Calculated properties

## ZrNbZn in I4mm
HSE results
bulk modulus K: 111 GPa

## Hf2Ti2CN3 in P-3m1
GGA-PBEsol results
lowest Γ-point phonon frequency excluding acoustic modes (imaginary reported as negative): 113.3 cm^-1
phonon-induced electrical resistivity parallel to the basal plane at 300 K: 36.23 micro-ohm cm
c-axis ρe-ph at 300 K: 13.49 micro-ohm cm
electron-phonon coupling constant λ: 0.438
electronic MFP λe (T = 300 K): 6.349 nm